With MACE-MPA-0 (machine-learned potential), we obtain for Mn$_{3}$V in Pm$\bar{3}$m (remark: without LO-TO splitting) a top optical phonon of 175 cm⁻¹.
Calculations on InHgN$_{3}$O$_{6}$ in R3 with GGA-PBEsol yield a computed band gap of 1.2 eV.
Calculations on ordered Hg$_{0.75}$Zn$_{0.25}$S$_{0.75}$Te$_{0.25}$ in Pm with PBE0 yield a computed smallest direct gap of 1.190 eV and a median energy of the optical transitions of 5.434 eV.
With GGA-PBEsol, we obtain for Cr$_{2}$V$_{5}$Zr in I4/mmm an elastic constant C44 of 3.02 GPa.
With HSE06 hybrid DFT, we obtain for FeTaNbO6 in Cm (spins 120° spiral) a net moment of 0.0 μB per atom.
With r2SCAN+D3(BJ), we obtain for Lu2Br5 in P21/m (+3% uniaxial strain along [010]) an energy relative to the unstrained cell of 4.916 meV/atom and a uniaxial stress, positive in tension of 1.779 GPa.
Calculations on Na$_{2}$SiMoN$_{4}$ in I$\bar{4}$ ((001)-plane biaxial strain: +4.5%, cell clamped out of plane) with HSE06 hybrid DFT yield a mean distance to the nearest neighbour of 1.992 Å, a shortest distance from Mo to its first shell of neighbours of 1.847 Å and a longest distance from Mo to its first shell of neighbours of 1.847 Å.
Calculations on Mg4ZnTe5 in R-3m with PET-MAD-S 1.6 (machine-learned potential) yield a volume of 26 Å³ per atom.
With r2SCAN meta-GGA, we obtain for Ru$_{4}$MoTi$_{5}$ in P4/mmm (sheared by +4.5% between the [001] and [110] axes) a density of states within about 0.2 eV of the Fermi level of 0.500 states/eV per atom, an energy relative to the unstrained cell of 6.899 meV/atom and a shear stress of 3.400 GPa.
With GGA-PBEsol, we obtain for CsTaCl$_{6}$ (caesium hexachlorotantalate) in F$\bar{4}$3m a shear modulus (Hill average) of 2.10 GPa, a Young's modulus (Hill average) of 5.59 GPa, an elastic constant C11 of 7.39 GPa, an elastic constant C12 of 4.72 GPa and an elastic constant C44 of 2.84 GPa.
With GGA-PBEsol, we obtain for W$_{3}$Ta$_{2}$N$_{5}$ in Amm2 (at a pressure of 10 GPa) a volume of 10 Å³ per atom.
Calculations on ordered Sn$_{0.1875}$Ge$_{0.75}$Si$_{0.0625}$ in R3m with SevenNet-l3i5 (machine-learned potential) yield an energy of formation of 0.0 eV per atom.
With GGA-PBEsol, we obtain for Pb$_{4}$SnSe$_{5}$ in R$\bar{3}$m (uniaxial [1$\bar{1}$00] strain of -2.4%) a volume of 28 Å³ per atom.
Calculations on 1T-vanadium(IV) sulfide (at a pressure of 6 GPa) with r2SCAN+D3(BJ) yield a lattice constant a of 3.122 Å, a lattice constant c of 5.431 Å, a density of 4.168 g/cm³, a mean distance to the nearest neighbour of 2.311 Å, a shortest distance from S to its first shell of neighbours of 2.311 Å and a longest distance from S to its first shell of neighbours of 2.311 Å. Experiment gives VS2 (octahedral, P-3m1) at ambient pressure a = 3.29, c = 5.66 Å (metal-rich sample).
With HSE06 hybrid DFT, we obtain for ordered Sn$_{0.5}$Ge$_{0.5}$Se$_{0.25}$S$_{0.25}$Te$_{0.5}$ in Pm (at a pressure of 1 GPa) a lattice constant a of 7.176 Å, a lattice constant b of 4.144 Å, a lattice constant c of 7.506 Å, a density of 5.880 g/cm³, a mean distance to the nearest neighbour of 2.770 Å and a shortest distance from Se to its first shell of neighbours of 2.829 Å.
Calculations on In$_{3}$Hf$_{5}$ in Cmmm with r2SCAN-L (remark: doubtful: it includes the strain energy of another functional's geometry) yield an energy of formation of -0.1 eV per atom.